First-principles data

* CsNb$_6$Te$_8$ (P$\bar{3}$): r2SCAN+rVV10 ΔE$_f$ -0.65 eV atom⁻¹
* Be$_{26}$BiSe$_{27}$ (F$\bar{4}$3m): DFT-r2SCAN ΔE$_f$ -0.84 eV atom⁻¹